At the DD-r2SCAN level, a silicon vacancy defect (VSi) in quartz (SiO<sub>2</sub>) (P3<sub>2</sub>21) (net spin 1 μB at charge -1 and 0 μB at charge -2, in a metastable form at charge -1) (remark: one charge is never the lowest (negative U)) shows a (-/2-) CTL above the VBM of 5.89 eV and a (-/2-) CTL below the CBM of 4.69 eV.
According to hybrid DFT (HSE06), an intralayer Cl interstitial in free-standing monolayer BiOCl (remark: the defect holds the carrier little better than the perfect sheet does; the same atoms are lower as another defect; such values missed their lab check) has a (2+/+) CTL above the VBM of 0.05 eV, a (2+/+) CTL below the CBM of 3.72 eV and a charge-state transition energy E(+2/+1) on the absolute vacuum scale of -8.13 eV.
At the DD-RSH-CAM level, a copper-on-zirconium substitution (CuZr) in tetragonal ZrO<sub>2</sub> (remark: less sure for a partly filled d or f shell; this method missed its lab check) shows a (2-/3-) CTL above the VBM of 5.15 eV and a (2-/3-) CTL below the CBM of 1.51 eV.
At the DD-r2SCAN level, a carbon interstitial defect (C<sub>i</sub>) in m-HfO<sub>2</sub> (in its lowest form at each charge) (remark: not checked against measurements) shows a (4+/2+) CTL above the VBM of 2.68 eV, a rate of change with pressure of E<sub>T</sub> − E<sub>V</sub> for the (+4/+2) level of 17 meV/GPa and a pressure coefficient of the energy separation from the (+4/+2) level up to the CBM of -9 meV/GPa.
At the G₀W₀@r2SCAN + r2SCAN relaxation energies level, a nitrogen-on-oxygen substitution (NO) in corundum-type Ga<sub>2</sub>O<sub>3</sub> (remark: the host's gap may be too narrow; not converged with the cell's size; not checked against measurements) shows a (0/-) CTL above the VBM of 2.38 eV. In the lab, Ga2O3 (β, C2/m) shows a defect level above the valence band of 0.165 eV (film, for N, acceptor).
At the dielectric-dependent range-separated hybrid r2SCAN level, S-site Te in free-standing 1T-HfS<sub>2</sub> single layer (remark: one charge is never the lowest in HSE06 (negative U); a charge is only barely stable; such values missed their lab check) shows a (2+/+) CTL above the VBM of 0.49 eV, a (2+/+) CTL below the CBM of 2.56 eV and a charge-state transition energy E(+2/+1) on the absolute vacuum scale of -7.00 eV.
According to rev-vdW-DF2, S adatom on free-standing monolayer GaS (remark: the same atoms are lower as another defect; such values missed their lab check) has a (0/-) CTL above the VBM of 2.72 eV, a (0/-) CTL below the CBM of -0.29 eV, a charge-state transition energy E(0/-1) on the absolute vacuum scale of -3.73 eV, a (-/2-) CTL above the VBM of 2.89 eV, a (-/2-) CTL below the CBM of -0.46 eV and a charge-state transition energy E(-1/-2) on the absolute vacuum scale of -3.56 eV.
At the r2SCAN with HSE06 band edges + a hydrogenic model with r2SCAN's band mass level, a zirconium-on-indium substitution (ZrIn) in ZnInGaO<sub>4</sub> (zinc indium gallium oxide) (R3m) (remark: less sure for a partly filled d or f shell; the host's gap may be too narrow; this method missed its lab check) shows a (+/0) CTL above the VBM of 3.00 eV and a (+/0) CTL below the CBM of 0.03 eV.
At the hybrid DFT (HSE06) level, a cobalt interstitial defect (Co<sub>i</sub>) in sinoite (Si<sub>2</sub>ON<sub>2</sub>) (remark: a lower state may be missing; less sure for a partly filled d or f shell; the host's gap may be too narrow; this method missed its lab check) shows a (2+/+) CTL above the VBM of 1.89 eV, a (2+/+) CTL below the CBM of 4.70 eV, a (+/-) CTL above the VBM of 4.65 eV, a (+/-) CTL below the CBM of 1.95 eV, a (-/2-) CTL above the VBM of 5.49 eV and a (-/2-) CTL below the CBM of 1.10 eV.
At the DFT (r2SCAN) level, an extra Ru atom in amorphous La2O3 (mean over cells' lowest sites) (remark: not checked against measurements; a learned potential made the glass) shows a (4+/3+) CTL above the VBM of 0.78 eV, a (3+/2+) CTL above the VBM of 1.80 eV, a (2+/+) CTL above the VBM of 2.39 eV and a (+/0) CTL above the VBM of 2.52 eV.
According to r2SCAN with HSE06 band edges + a hydrogenic model with r2SCAN's band mass, a magnesium-on-gallium substitution (MgGa) in zinc blende GaP (F-43m) (remark: this method missed its lab check) has a (0/-) CTL above the VBM of 0.06 eV and a (0/-) CTL below the CBM of 2.20 eV. Experimentally, GaP (F-43m) has a defect level above the valence band of 0.06 eV (for Mg, acceptor) and a defect level above the valence band of 59.9 meV (for Mg, acceptor).
At the r2SCAN+rVV10 + SOC level, Sn on Mo's site in free-standing monolayer 2H-MoTe2 (remark: such values missed their lab check) shows a (-/2-) CTL above the VBM of 1.28 eV, a (-/2-) CTL below the CBM of -0.25 eV and a charge-state transition energy E(-1/-2) on the absolute vacuum scale of -3.66 eV.
At the hybrid DFT (HSE06) level, a zirconium-on-aluminum substitution (ZrAl) in cubic AlAs (remark: less sure for a partly filled d or f shell; this method missed its lab check) shows a (+/0) CTL above the VBM of 1.52 eV and a (+/0) CTL below the CBM of 0.57 eV.
At the r2SCAN+rVV10 level, an adatom of Sb on free-standing monolayer 1T-PtS2 (remark: such values missed their lab check) shows a (2+/+) CTL above the VBM of -0.51 eV, a (2+/+) CTL below the CBM of 2.57 eV, a charge-state transition energy E(+2/+1) on the absolute vacuum scale of -7.19 eV, a (+/0) CTL above the VBM of 0.55 eV, a (+/0) CTL below the CBM of 1.51 eV and a charge-state transition energy E(+1/0) on the absolute vacuum scale of -6.13 eV.
According to r2SCAN with HSE06 band edges, interstitial Cr in alpha-Al2O3 (R-3c) (remark: a lower state may be missing; the guest may have taken a host atom's site; less sure for a partly filled d or f shell; an unsure finite-size correction; the host's gap may be too narrow) has a (3+/2+) CTL above the VBM of 3.87 eV and a (3+/2+) CTL below the CBM of 4.24 eV.
At the hybrid DFT (HSE06) level, an arsenic-on-oxygen substitution (AsO) in B1 MgO (remark: a charge may not be stable; the host's gap may be too narrow; not checked against measurements) shows a (4+/3+) CTL above the VBM of 0.97 eV and a (4+/3+) CTL below the CBM of 5.57 eV.
According to hybrid DFT (HSE06), a carbon-on-fluorine substitution (CF) in alpha-AlF<sub>3</sub> (R-3c) (remark: the host's gap may be too narrow) has a (3+/2+) CTL above the VBM of 3.35 eV, a (3+/2+) CTL below the CBM of 7.19 eV, a (2+/+) CTL above the VBM of 3.77 eV, a (2+/+) CTL below the CBM of 6.76 eV, a (+/0) CTL above the VBM of 5.03 eV and a (+/0) CTL below the CBM of 5.51 eV.
According to hybrid DFT (HSE06), a molybdenum interstitial defect (Mo<sub>i</sub>) in zinc blende ZnTe (remark: a lower state may be missing; spin-orbit coupling matters here, and is left out; less sure for a partly filled d or f shell; this method missed its lab check) has a (2+/+) CTL above the VBM of 0.75 eV, a (2+/+) CTL below the CBM of 1.58 eV, a (+/0) CTL above the VBM of 1.39 eV and a (+/0) CTL below the CBM of 0.93 eV.
At the DFT (r2SCAN) level, As on N's site in wurtzite AlN (P63mc) (in its lowest form at each charge) (remark: the spin is unsure; not checked against measurements) shows a (2+/+) CTL above the VBM of 0.14 eV, a rate of change with pressure of E<sub>T</sub> − E<sub>V</sub> for the (+2/+1) level of 2 meV/GPa and a pressure coefficient of the energy separation from the (+2/+1) level up to the CBM of 40 meV/GPa.
According to dielectric-dependent range-separated hybrid r2SCAN, SH-substituted 1T-PtSe<sub>2</sub> single layer, SH on the Se sublattice, free-standing (remark: such values missed their lab check) has a (+/0) CTL above the VBM of 1.24 eV, a (+/0) CTL below the CBM of 1.24 eV, a charge-state transition energy E(+1/0) on the absolute vacuum scale of -5.21 eV, a (0/-) CTL above the VBM of 1.80 eV, a (0/-) CTL below the CBM of 0.67 eV and a charge-state transition energy E(0/-1) on the absolute vacuum scale of -4.64 eV.
According to G₀W₀@r2SCAN + r2SCAN+rVV10 relaxation energies, Pd on Mo's site in 2H-MoS2 (P63/mmc) (remark: less sure for a partly filled d or f shell; a doubtful quasiparticle; not converged with the cell's size; not checked against measurements) has a (+/0) CTL above the VBM of 0.05 eV.
At the G₀W₀@r2SCAN + r2SCAN relaxation energies level, a silver interstitial defect (Ag<sub>i</sub>) in cubic Y<sub>2</sub>O<sub>3</sub> (Ia-3) (remark: a lower state may be missing; the guest may have taken a host atom's site; less sure for a partly filled d or f shell; the carriers may be the host's own; the host's gap may be too narrow; not converged with the cell's size; not checked against measurements) shows a (+/-) CTL above the VBM of 4.62 eV.
At the hybrid DFT (HSE06) level, N on Si's site in β-Si3N4 (P63/m) (net spin 1 μB at charge +2 and 0 μB at charge +1) shows a (2+/+) CTL above the VBM of 0.39 eV and a (2+/+) CTL below the CBM of 5.38 eV.
At the rev-vdW-DF2 level, a vacancy of Pd in free-standing monolayer PdSe2 (pentagonal) (remark: such values missed their lab check) shows a (+/0) CTL above the VBM of -0.33 eV, a (+/0) CTL below the CBM of 1.72 eV, a charge-state transition energy E(+1/0) on the absolute vacuum scale of -5.92 eV, a (0/-) CTL above the VBM of 0.98 eV, a (0/-) CTL below the CBM of 0.41 eV and a charge-state transition energy E(0/-1) on the absolute vacuum scale of -4.62 eV.
At the hybrid DFT (HSE06) level, free-standing hexagonal BN monolayer with one B atom replaced by Sb (remark: a charge is only barely stable; such values missed their lab check) shows a (0/-) CTL above the VBM of 5.58 eV and a charge-state transition energy E(0/-1) on the absolute vacuum scale of -0.99 eV.
According to hybrid DFT (HSE06), the arsenic self-interstitial (As<sub>i</sub>) in zinc blende GaAs (F-43m) (in its lowest form at each charge) has a (0/-) CTL above the VBM of 0.91 eV, a rate of change with pressure of E<sub>T</sub> − E<sub>V</sub> for the (0/-1) level of 8 meV/GPa and a pressure coefficient of the energy separation from the (0/-1) level up to the CBM of 109 meV/GPa.
At the r2SCAN+rVV10 level, tungsten occupying one selenium site in a single layer of 2H-WSe<sub>2</sub> in vacuum with both in-plane lattice constants expanded by 4% (remark: such values missed their lab check) shows a (2+/+) CTL above the VBM of -0.64 eV, a (2+/+) CTL below the CBM of 1.76 eV, a charge-state transition energy E(+2/+1) on the absolute vacuum scale of -6.04 eV, a (+/0) CTL above the VBM of 0.18 eV, a (+/0) CTL below the CBM of 0.93 eV and a charge-state transition energy E(+1/0) on the absolute vacuum scale of -5.22 eV.
According to rev-vdW-DF2, S-site Pd in free-standing 1T-SnS<sub>2</sub> single layer (remark: the same atoms are lower as another defect; such values missed their lab check) has a (2+/+) CTL above the VBM of -0.18 eV, a (2+/+) CTL below the CBM of 1.66 eV and a charge-state transition energy E(+2/+1) on the absolute vacuum scale of -7.12 eV.
According to HSE06 + a hydrogenic model with r2SCAN's band mass, Te on As's site in zinc-blende InAs (F-43m) (remark: spin-orbit coupling matters here, and is left out; this method missed its lab check) has a (+/0) CTL above the VBM of 0.43 eV and a (+/0) CTL below the CBM of 0.00 eV.
According to r2SCAN with HSE06 band edges, a nickel-on-scandium substitution (NiSc) in ScAl<sub>7</sub>N<sub>8</sub> (scandium aluminum nitride) (Cm) (an ordered alloy) (remark: less sure for a partly filled d or f shell; the host's gap may be too narrow; this method missed its lab check) has a (+/0) CTL above the VBM of 0.98 eV, a (+/0) CTL below the CBM of 4.37 eV, a (0/-) CTL above the VBM of 2.89 eV, a (0/-) CTL below the CBM of 2.46 eV, a (-/2-) CTL above the VBM of 4.89 eV and a (-/2-) CTL below the CBM of 0.46 eV.
According to hybrid DFT (HSE06), a silicon-on-oxygen substitution (SiO) in ferroelectric LiTaO<sub>3</sub> (remark: the host's gap is unsure) has a (4+/2+) CTL above the VBM of 4.40 eV, a (4+/2+) CTL below the CBM of 1.08 eV, a (2+/0) CTL above the VBM of 4.71 eV, a (2+/0) CTL below the CBM of 0.77 eV, a (0/2-) CTL above the VBM of 4.77 eV and a (0/2-) CTL below the CBM of 0.72 eV.
At the DD-r2SCAN level, F on O's site next to N on O's site in wurtzite ZnO (P63mc) (in its lowest form at each charge) (remark: its two charges lie on unlike sites or axes; not checked against measurements) shows a (+/0) CTL above the VBM of 1.49 eV, a rate of change with pressure of E<sub>T</sub> − E<sub>V</sub> for the (+1/0) level of -10 meV/GPa and a pressure coefficient of the energy separation from the (+1/0) level up to the CBM of 26 meV/GPa.